Computed values

bare W(100), one impact of a neutral 25 eV He atom, incident along the normal, on a line that passes 1.86 Å from W at the top and 1.99 Å from W at the top, slab at 0 K by PBEsol molecular dynamics (remark: not checked against measurements; the slab relaxed to another structure in this functional; one trajectory, not a mean) → greatest depth of the He (below the host's highest atom, negative above it) 3.73 Å, greatest recoil energy of any of the slab's atoms 1.64 eV
the reaction CoCp(CO)2* → CoCp(CO)* + CO* on Co/Si-terminated CoSi(100) precovered with 15.4 H per nm², 1.56 nm² cell by harmonic transition-state theory on optB88-vdW//rev-vdW-DF2 (remark: the same calculation in rev-vdW-DF2 missed its lab check on clean surfaces' barriers; the barrier may be too high, as the path starts above the reactants' lowest state; may be too fast, as any rise to the separated fragments isn't counted) → log10 of the forward rate constant in s⁻¹ (200 °C) 4.8, log10 of the forward rate constant in s⁻¹ (300 °C) 6.1, log10 of the forward rate constant in s⁻¹ (400 °C) 7.1, log10 of the reaction probability per collision from the gas (300 °C, if the layer doesn't block it) -0.3
beta-Ga2O3 in C2/m, Hf on Ga's site next to Li on Ga's site, charge 0, spin 1/2, on the Ga site with 6 O at a mean 2.00 Å and the Ga site with 6 O at a mean 2.00 Å, about C1 symmetry, nucleus: O with 2 Ga at 1.90 to 2.06 Å and 1 Li at 2.13 Å, with the most spin by r2SCAN on HSE06 geometries (remark: in a test radical the isotropic part was over 25% off the all-electron value) → isotropic ¹⁷O hyperfine coupling a -95.1 MHz, axial ¹⁷O hyperfine coupling b (A∥ = a + 2b) -118 MHz
hydroxylated m-HfO2(-111) (2.3 terminal OH and 2.3 μ-OH per nm²), band of the antisymmetric Si-Cl stretch of Cl bonded to Hf and Si (one mode per cell) at the reacting site after the step O-H* + Si(nPr)Cl3 → O-Si(nPr)Cl2* + HCl, A_cell = 1.3 nm² by PBEsol (remark: not checked against measurements; the product may have lower forms; rough, from few k-points) → infrared intensity (per cell, summed over both in-plane directions) 29 km/mol